Computed values

Calculations on an atomically thin sheet of orthorhombic WTe$_2$ (N = 3 layers) with PBE+D3(BJ) yield a D(E) averaged from about 0.2 eV below to about 0.2 eV above E$_F$ of 0.207 states/eV per atom.
With r2SCAN, we obtain for a (10$\bar{1}$1)-oriented surface of CaZn$_2$Sb$_2$ (space group No. 164) (film 3.5 angstroms in thickness) a VBM depth below vacuum of 4.47 eV.